DFT results

Crystal  Symmetry  System  Functional  Remark  Result
trigonal PtAgRbF₆  P312  -  PBEsol  -  length of lattice vector a 6.000 Å; lattice parameter c 5.555 Å
tetragonal Zn₂Cu₄Y  I4/mmm  Y_Cu (q = 0) defect, 28-atom supercell, referenced to the pure elements  LDA  doubtful: it includes the strain energy of another functional's geometry  defect formation energy 0.9 eV